DFT results

| formula | space group | case | method | result |
|---|---|---|---|---|
| Co3 Cr1 S4 | P-43m | (001) in-plane biaxial strain of +1% | optB88-vdW | volume 17 Å³ per atom |
| MgCdHg4S6 | Cm | -1.6% uniaxial strain along [100] | PET-OMat-S (machine-learned potential) | volume 26 Å³ per atom |
| zinc-blende HgSe | F-43m | +1.2% shear strain between [110] and [001] | AM05 | energy relative to the unstrained cell 0.262 meV/atom; shear stress 0.236 GPa |
| SrCrF6 | R-3m | - | r²SCAN | calculated band gap 0.0 eV |